Computed values

With HSE06 ΔSCF on r2SCAN+rVV10 geometries, we obtain for an N atom (in Cl2H2HfN; bonded to 2 H and Hf; accepting an H bond from O) of the adsorbed product of the step O-HfCl3* + NH3 → O-HfCl2(NH2)* + HCl (earlier: HfCl4 binds at O-H and loses Cl as HCl) on α-cristobalite SiO2(101) with 4.9 Q³ silanols/nm² (coverage 0.61 per nm²) (remark: not checked against measurements; the product may have lower forms) a XPS chemical shift of N 1s vs. N bonded to 3 H in NH3(g) of -1.58 eV.